[r2SCAN+SOC] Nb3CN2 (Amm2), V substituting for Nb (next to 6 N), 6.67% V (remark: doubtful: the average over energy may be far from the value at the Fermi level itself, and can even change the other way): density of states within about 0.4 eV of the Fermi level = 0.409 states/eV per atom
[LDA] Ga3Te2Se (C2/m): hole mass (harmonic mean over directions) = 0.307 m_e
[PW91] GeSnO4 (Cmmm), In substituting for Ge, 1 in 4 (remark: doubtful: it includes the strain energy of another functional's geometry): substitution energy = 1.38 eV
[PBE] Mg2CdZnO4 (P3m1): lattice constant a = 3.368 Å, lattice constant c = 10.90 Å, density = 4.506 g/cm³, mean distance to the nearest neighbour = 2.015 Å, shortest distance between two atoms = 1.980 Å
[PBE+D3(BJ)] PbSiN2 (P3m1): formation energy = -0.15 eV/atom
[PBEsol] chalcopyrite AgGaSe2 (I-42d): density = 5.696 g/cm³, mean distance to the nearest neighbour = 2.477 Å, lattice constant a = 5.924 Å, lattice constant c = 11.15 Å, mean distance from Se to its 4 nearest neighbours = 2.518 Å; vs measured: density 5.7 g/cm³ (chalcopyrite, 298 K), a = 5.985, c = 10.9 Å (chalcopyrite, 298 K)
[PBE] ordered CdS0.5Se0.5 (P3m1): bulk modulus = 48 GPa
[HSE06@PBE] Rb3TaO8 (I-42m), F_O (site 1 of 2), 1 out of 16: calculated widest gap near the Fermi level = 3.507 eV, calculated gap between filled and empty levels = 1.925 eV, net spin moment of the cell = 1 μB, largest spin moment on one atom = 0.195 μB
[PBE] rhombohedral GeSe (R3m), neutral Se-on-Ge antisite, 32-atom cell: mean outward shift of the defect site's first shell of neighbours = 0.238 Å, largest shift of a host atom = 0.239 Å
[PBEsol] Ta3WN4 (P-6m2), Mo_Ta (site 2 of 2), 1 out of 12 (remark: doubtful: the cell isn't fully relaxed): substitution energy = 1.60 eV
[PW91] FeMo2 (P-3m1), (11-20)-oriented surface, d_slab = 4.3 Å: work function = 4.27 eV
[HSE06+D3(BJ)] ordered AlSe0.5S0.5 (R3m), sheet, 4-layer: calculated band gap = 2.15 eV
[PBE0] ordered Si0.5Ge0.5 (P3m1): calculated widest gap near the Fermi level = 1.843 eV, calculated gap between filled and empty levels = 1.843 eV; vs measured: Si0.5Ge0.5 (alloy, amorphous): optical gap 1.45 eV (film, hydrogenated a-Si,Ge:H, about 50 at.% Ge, glow discharge, Tauc plot)
[PBE] ordered CdSe0.5Te0.5 (P3m1), (11-20)-oriented surface, d_slab = 11.3 Å: ionization energy = 5.46 eV
[r2SCAN+rVV10] Ge2Sc2Se5 (P-3m1), sheet, 1 ML: calculated smallest direct gap = 1.084 eV
[PET-OMAD-S (machine-learned potential)] ordered Sn0.1Si0.4Ge0.5 (I-4), neutral H_i, pure-element reservoirs, 40-atom supercell: formation energy = 0.92 eV
[LDA] ordered Ga0.75Al0.25N (Pm), neutral V_N (site 3 of 4), pure-element reservoirs, 32-atom supercell (remark: doubtful: it includes the strain energy of another functional's geometry): formation energy = 4.65 eV
[PBE+D3(BJ)] S-MgCuAl2, (001)-oriented surface, d_slab = 7.1 Å: calculated band gap = 0.00 eV
[PBEsol] ordered Sc0.75Al0.125In0.125N (Cm): mean electron effective mass = 0.34 m_e
[r²SCAN] Li2PtSb (F-43m), (110)-oriented surface, d_slab = 4.5 Å: work function = 3.66 eV
[PBEsol] SrGa2Al2 (Imm2), (010)-oriented surface, d_slab = 6.7 Å: surface energy = 0.88 J/m2
[PBE+D3(BJ)] Ga4Te3S (P3m1), Ge substituting for Ga (site 1 of 4), under -2% of biaxial strain in the (0001) plane, 1 in 16: calculated gap between filled and empty levels = 0.000 eV
[HSE06@PBE] Al2GeSiO7 (Cm): calculated widest gap near the Fermi level = 5.704 eV, calculated gap between filled and empty levels = 5.704 eV
[PBEsol] LaTiGe2 (Cmcm), neutral V_Ge (5-fold site), pure-element reservoirs, 32-atom supercell: formation energy = 3.18 eV
[PBE] BaMg2Al2 (Cm), Si_Al (next to 3 Al and 3 Mg), 1 out of 12: density of states within about 0.4 eV of the Fermi level = 0.527 states/eV per atom
[r²SCAN] lanthanum orthotantalate (LaTaO4) (P2/c), (010)-oriented surface, d_slab = 11.3 Å: electron affinity = 2.62 eV
[PBE] MoP (P3m1), S substituting for P, 1 in 18: substitution energy = 0.63 eV
[PBEsol] ordered Na0.5Li0.5Ba0.5Ca2.5N (Amm2): volume = 30.1 Å³/atom
[PBEsol] Fe2AsI (P-6m2): lowest optical phonon at the zone centre (negative if imaginary) = 90.05 cm⁻¹
[HSE06] HfSSe, neutral Hf vacancy in a sheet, 36-atom cell: electron affinity = 6.29 eV
[LDA] cubic aluminium nitride (F-43m), (110)-oriented surface, d_slab = 7.8 Å: ionization energy = 5.67 eV; vs measured: AlN (P63mc): ionisation energy 9.5 eV (air-exposed epitaxial film, unchanged after sputter and anneal, synchrotron ARUPS)
[PBE+D3(BJ)] ordered AlP0.5As0.5 (P3m1), (11-20)-oriented surface, d_slab = 9.9 Å: ionization energy = 5.56 eV